Within PBEsol, an ordered alloy with Y on 1 of 4 Al sites in AlN [P63mc] (wurtzite structure, neutral Al3YN4 cell of symmetry P3m1, Y fills whole (0001) planes, in tension along [0001], other stresses relaxed) (remark: not checked against measurements; the cell distorts with no load, and only one orientation of that was followed; a plane has slipped, so the cell is no longer wurtzite; earlier instabilities weren't tested) is found to have a relative change in ideal tensile strength (ITS) compared with the undoped material of -20.2 %.